{"formula": "α-cristobalite SiO2(101) slab with 4.9 single Si–OH groups per square nanometer of surface", "case": "reaction O-H* + Ti(OEt)4 → O-Ti(OEt)3* + EtOH (first ligand exchange), simulation box cross-sectional area: 1.63 nm2", "xc": "r²SCAN+rVV10", "remark": "not checked against measurements", "E(pre-reaction complex) − E(surface) − E(gas-phase reactant) [eV]": -1.49, "reaction energy after byproduct desorption, relative to the separated reactants [eV]": -0.96, "reaction energy from separated reactants to separated products at the most favorable site found [eV]": -1.12, "reaction energy from isolated reactants to adsorbed products (before desorption) [eV]": -1.76, "energy required to desorb the gaseous product [eV]": 0.80}